Calculated properties

Task: estimate the DFT-r2SCAN result for a Ga atom (bonded to 5 O at 1.85 to 2.06 Å) in glassy Ga2O3 (pristine, quenched model 6) (remark: such values missed their lab check; a learned potential made the glass).
Answer: gallium-71 quadrupolar coupling C_Q -11.1 MHz and asymmetry parameter η of the electric field gradient tensor 0.32

Task: estimate the PBEsol on HSE06 geometries result for Ge on Si's site next to vanadium (V, which isn't a vacancy) on Si's site in 4H-SiC [P63mc] (4H polytype, charge 0, spin 1/2, on the hexagonal site of Si and the quasi-cubic site of Si, about Cs symmetry, nucleus: Si with 4 C at 1.86 to 1.90 Å, 3.15 Å from the atom with the most spin, mean of 2 alike).
Answer: local spin population from Voronoi analysis 0.010 electrons

Q: What does harmonic transition-state theory on r²SCAN+rVV10//rev-vdW-DF2 give for the reaction Ti(N(CH3)2)3(Cp)* → Ti(CH3NCH2)(N(CH3)2)2(Cp)* + H* on Si-terminated C54-TiSi2(111) precovered with 8.8 Cl per nm² (1.82 nm² surface supercell) (remark: the same calculation in rev-vdW-DF2 missed its lab check on clean surfaces' barriers; the surface itself rearranges; counts from the reactant's rearranged layer; may include a further rebuilding of the surface; any barrier to entering the layer is left out; only an estimate, as no saddle converged; may be too fast, as any rise to the separated fragments isn't counted)?
A: The common logarithm of the reaction probability per surface collision from the gas phase at 300 °C, layer blocking not included is -2.3.

Q: What does optB88-vdW//rev-vdW-DF2 give for the reaction CH2C(O)CHC(CH2)O* + O* → CH2C(O)CHC(CH)O* + OH* on Rh(100) (remark: the same calculation in rev-vdW-DF2 missed its lab check)?
A: The activation energy relative to the separately adsorbed reactants is 1.29 eV.

Task: estimate the r²SCAN ΔSCF on HSE06 geometries result for an As atom (bonded to 3 As at 2.47 to 2.49 Å; 0.1 Å from the defect's centre; 8.4 Å into the In0.5Ga0.5As from the interface) at a Ga vacancy (charge +1; 8.4 Å into the In0.5Ga0.5As from the interface) in a stack of Al2O3 on As-terminated In0.5Ga0.5As(001) (remark: atoms' shifts narrowly missed their lab check; one small model of the interface; the alloy is an ordered stand-in; atoms move off their sites).
Answer: As 3d binding energy shift with respect to the same atom without the defect 1.38 eV

Task: estimate the r²SCAN+rVV10 result for single Cd atom on suspended single-layer 1T-TiS2 with one V_S in the top face (adsorbed state for incidence from below).
Answer: electrons lost by Cd according to Bader charge analysis 0.65 e, local magnetic moment on the Cd atom from Hirshfeld partitioning 0.68 μB, net spin moment 4 μB and closest Cd–S distance 2.70 Å

Task: estimate the r²SCAN on HSE06 geometries result for Hf on Si's site next to Hf on Si's site in α-quartz SiO2 [P3221] (charge -1, spin 1/2, about C1 symmetry, nucleus: O with 1 Si at 1.58 Å and 1 Hf at 1.95 Å, 3.7 Å from the atom with the most spin).
Answer: ¹⁷O CQ -2.77 MHz and local spin population from Voronoi analysis 0.068 electrons

Q: What does PBEsol on HSE06 geometries give for the Se–vacancy complex (Se_{As}–Vac_{Ga}) in zinc blende gallium(III) arsenide (charge -1, spin 1/2, about Cs symmetry, nucleus: As with 3 Ga at 2.43 to 2.47 Å, with the most spin, mean of 2 alike) (remark: probably depends on the cell's size; the isotropic part lacks core polarization; in a test radical the isotropic part was over 25% off the all-electron value)?
A: The isotropic part of the ⁷⁵As hyperfine interaction is 265 MHz and the ⁷⁵As anisotropic hyperfine constant b (A∥ = a + 2b) is 61.1 MHz.